Computed values

Q: What does r2SCAN molecular dynamics give for one impact of a neutral 25 eV Kr atom on amorphous SiO2 with 1.4 free OH per nm² (incident along the normal, aimed at a point 0.1 Å from the highest Si atom, on a line that passes 1.28 Å from O at the top and 1.96 Å from H 0.1 Å above the top, slab at 0 K) (remark: one trajectory, not a mean; a learned potential made the glass)?
A: The greatest depth of the Kr (below the host's highest atom, negative above it) is -0.25 Å, the closest approach of the projectile to any H atom is 2.19 Å, the closest approach of the projectile to any O atom is 2.07 Å and the closest approach of the projectile to any Si atom is 1.77 Å.